First-principles data

crystal	space group	case	functional	remark	mean change in bond length on relaxing from the ideal cut [%]	largest distance between nuclei across the wire [Å]
TaSi2	P6222	free-standing 1 nm diameter [0001] nanowire, 36 atoms per repeat, as Ta12Si24	r2SCAN meta-GGA	partly reconstructed from the ideal cut	2.7	9.3
tetragonal Ru2Al3	I4/mmm, No. 139	free-standing [100] nanowire (d = 0.75 nm), modeled as a periodic Al6Ru4 cell of 10 atoms	r2SCAN meta-GGA	magnetic here, unlike the bulk, perhaps spuriously	-1.9	6.4
cubic NiAl	Pm-3m, No. 221	free-standing [100] nanowire (d = 2.33 nm), modeled as a periodic Al52Ni52 cell of 104 atoms	r2SCAN meta-GGA	-	-0.5	22.8
tetragonal Al3Zr	I4/mmm, No. 139	free-standing [100] nanowire (d = 1.15 nm), D0₂₃ structure, 24 atoms per repeat unit, composition Al18Zr6	r2SCAN meta-GGA	magnetic here, unlike the bulk, perhaps spuriously	-1.3	10.6
tetragonal Al3Hf	I4/mmm, No. 139	free-standing [100] nanowire (d = 0.81 nm), D0₂₂ structure, 12 atoms per repeat, Al9Hf3	r2SCAN meta-GGA	magnetic here, unlike the bulk, perhaps spuriously	-2.3	6.5